{"formula": "orthorhombic CuVO₄", "sg": "Imma", "xc": "r2SCAN+U+rVV10", "volume per atom [A^3/atom]": 11}
{"formula": "monoclinic Ag₂TeO₃", "sg": "P2₁/c", "xc": "HSE06", "ΔEf [eV/atom]": -0.5}